Simulation summary

crystal	space group	theory	bulk modulus K [GPa]
Ac2CoO4	I4/mmm	r2SCAN meta-GGA	125